Ge-I, substitutional cobalt impurity (Co_{Ge}), at the measured lattice, charge -1, spin 1, about C3v symmetry, nucleus: Ge with 1 Co at 2.39 Å and 3 Ge at 2.44 to 2.46 Å, 2.39 Å from the atom with the most spin / DD-PBE0 on HSE06 geometries (remark: a mean over unlike nuclei or directions; sensitive to the k-mesh; rough, as it's sensitive to the k-mesh; the isotropic part lacks core polarization) / isotropic ⁷³Ge hyperfine coupling a 4.19 MHz / axial ⁷³Ge hyperfine coupling b (A∥ = a + 2b) 2.15 MHz
Mo₂C in Pbcn, vacancy-mediated migration of scandium, substituting for Mo, with an Mo vacancy partner, cell setting a < c < b / DFT-r2SCAN / Bader charge of Sc (at the transition state) 1.55 e / magnetic moment of Sc (at the transition state) 0 μB / relaxation volume (at the transition state) 1.1 Å³ / shortest Sc-C distance (at the transition state) 2.18 Å
α-cristobalite SiO₂(101) surface with 4.9 single silanol groups per nm², band of the bend of OH bonded to Si (the 3rd highest in wavenumber of 3 such; one mode per cell) at the reacting site before the step Ge-O-H* + Hf(NMe2)4 → Ge-O-Hf(NMe2)3* + HNMe2 (earlier: GeCl4 binds at O-H and loses Cl as HCl, then H2O replaces the grafted group's Cl with OH, releasing HCl (three times)), slab model with a cell area of 1.6 nm² / r²SCAN+rVV10 (remark: such values missed their lab check in r2SCAN+rVV10) / harmonic wavenumber 958 cm-1
rutile SnO₂ in P4₂/mnm, vanadium incorporated on the tin sublattice, charge 0, spin 1/2, about D2h symmetry, nucleus: O with 1 V at 1.97 Å and 2 Sn at 2.08 Å, 1.97 Å from the atom with the most spin, mean of 4 alike / r²SCAN on HSE06 geometries / quadrupole coupling eQVzz/h of ¹⁷O 4.46 MHz / net spin on the atom (in its Voronoi cell) -0.002 electrons
GaN(0001) at 3 F per 4 top-layer Ga, in which 1.0 N atoms per nm² have each been replaced by 3 F, removal of one surface atom as GaF3(g), in-plane supercell area: 1.05 nm2 / HSE06//r²SCAN+rVV10 (remark: not checked against measurements; a rebuilt layer, which a real surface needn't reach; an upper bound; the polar slab has an unscreened field) / removal energy (at the easiest site found, with any ligands taken from the surface) 4.03 eV
amorphous In-Ga oxide (In:Ga = 3:1), Ga atom (bonded to 5 O; 2.56 Å from the defect) at interstitial H (charge -1; as H on metal; nearest metals Ga at 1.7 Å, In at 2.0 Å, Ga at 2.6 Å, In at 3.6 Å and Ga at 3.7 Å) / DFT-r2SCAN (remark: such values missed their lab check; a learned potential made the glass; usually not the lowest form at this charge) / quadrupole coupling C_Q of ⁷¹Ga -26.8 MHz / field-gradient asymmetry η 0.61
Mg-Si codoped zincblende Al₀.₇₅Sc₀.₂₅N with 2.08% and 2.08% of the cations replaced, respectively, zero pressure, one Al₃₄Sc₁₂SiMgN₄₈ SQS / r²SCAN+rVV10 (remark: the same calculation in HSE06 missed its lab check) / computed band gap (counting any defect levels) 3.08 eV
the aqueous equilibrium [Hf(H3SiO4)(OH)5]²⁻ + H4SiO4 ⇌ [Hf(H3SiO4)2(OH)4]²⁻ + H2O, ligand, in any protonation state: silicate / ωB97M-V/SMD//B3LYP-D4 with no outer waters (remark: not checked against measurements, and ωB97M-V/SMD's mean absolute error on binding constants is 9.3 log units) / log10 of the equilibrium constant at 25 °C 7.0 / standard Gibbs energy of reaction at 25 °C -39.9 kJ/mol
elementary step H₂_ads → 2 H_ads at the Si-terminated Mo₅Si₃(110) surface / harmonic transition-state theory on optB88-vdW//rev-vdW-DF2 (remark: the same calculation in rev-vdW-DF2 missed its lab check on barriers; the path may rise further; probably too high; only an estimate, as no saddle converged) / log10 of the forward rate constant in s⁻¹ (200 °C) 10.5 / log10 of the forward rate constant in s⁻¹ (300 °C) 10.8 / log10 of the forward rate constant in s⁻¹ (400 °C) 11.0 / log10 of the backward rate constant in s⁻¹ (300 °C, per site at unit coverages) 6.0 / log10 of the reaction probability per collision from the gas (300 °C) -0.5
an O vacancy near the interface of amorphous ZrO2 on amorphous SiO2, 2.7 Å into the amorphous SiO2 from interface 2, at a site bonded to 2 Si / DFT-HSE06 (remark: one site in one model; not converged with the cell's size; this method missed its lab check) / transition level above valence band of amorphous ZrO2 (+2/0) 2.98 eV / transition level below conduction band of amorphous ZrO2 (+2/0) 2.08 eV / transition level above valence band of amorphous SiO2 (+2/0) 3.47 eV / transition level below conduction band of amorphous SiO2 (+2/0) 4.01 eV
surface step CH₃C(CH₂)CH₂* → CH₂CCH₂* + CH₃* on aluminum/copper-terminated η2-CuAl(001), cell axes b < c < a / r²SCAN+rVV10//rev-vdW-DF2 (remark: not checked against measurements) / reaction energy (each species adsorbed separately) 0.10 eV
clean β-Si₃N₄(0001) surface, N atom (bonded to 2 C and Ta, and to Si of the surface; one of 2 alike) of intact adsorbed Ta(NtBu)(NEt2)3, at a coverage of 0.67/nm² / HSE06 ΔSCF on r²SCAN+rVV10 geometries (remark: its lab check passed, but had no case like this; the surface is metastable, as it has a lower form) / core-level N 1s binding energy (from the vacuum level of the adsorbate-free surface, calibrated to one measured line) 404.93 eV / core-level N 1s binding-energy shift (relative to the substrate's own line) 2.28 eV
zinc blende BN, carbon-vacancy pair (C_{N}–V_{B}), charge 0, spin 1, about C3v symmetry, nucleus: B with 3 N at 1.55 to 1.59 Å and 1 C at 1.56 Å, 3.04 Å from the atom with the most spin, mean of 3 alike / r²SCAN on HSE06 geometries / quadrupole coupling eQVzz/h of ¹¹B -1.17 MHz / net spin on the atom (in its Voronoi cell) 0.003 electrons
m-HfO₂(1̄11) fluorinated to 18.3 F per nm², reaction Hf* + 4 F* + 2 Sn(acac)2(g) → Hf vacancy + HfF2(acac)2(g) + 2 SnF(acac)(g) at a top Hf atom (originally bonded to 6 F; already out on the surface, 6.3 Å from its lattice site), 1.31 nm² supercell with the surface rebuilt / rev-vdW-DF2//r²SCAN+rVV10 (remark: r2SCAN+rVV10 missed its lab check on which materials etch; the surface has many rebuilt forms, and lower ones may exist; the surface is metastable, as it has a lower form) / overall reaction energy per atom removed 1.14 eV
surface-fluorinated monoclinic HfO₂(1̄11) (F areal density 18.3 nm⁻²), recoil ejection of O from the surface, O atom 2.94 Å below the topmost atom, with 4 O-Hf bonds to the surface, 18.95 eV recoil along the outward surface normal, 1.31 nm² cell, 0 K, single trajectory / r²SCAN molecular dynamics / gain in potential energy (at 48.35 fs) 15.18 eV / gain in potential energy (at 66.13 fs) 16.13 eV / gain in potential energy (at 89.08 fs) 14.82 eV / gain in potential energy (at 115.1 fs) 13.39 eV / gain in potential energy (at 142.24 fs) 14.88 eV
ligand-release step Mo((CH₃)₃CN)2(N(CH₃)₂)2_ads → Mo((CH₃)₃CN)2(N(CH₃)₂)_ads + N(CH₃)₂_ads on O-precovered Mo(321) (7.8 O per nm²), periodic surface cell of 1.67 square nanometres / harmonic transition-state theory on r²SCAN+rVV10//rev-vdW-DF2 (remark: the same calculation in rev-vdW-DF2 missed its lab check on clean surfaces' barriers; the layer rearranges into a higher form than its reference, and a lower one may exist; it may split as it lands; may be too fast, as any rise to the separated fragments isn't counted) / log10 of the forward rate constant in s⁻¹ (200 °C) 6.9 / log10 of the forward rate constant in s⁻¹ (300 °C) 8.0 / log10 of the forward rate constant in s⁻¹ (400 °C) 8.8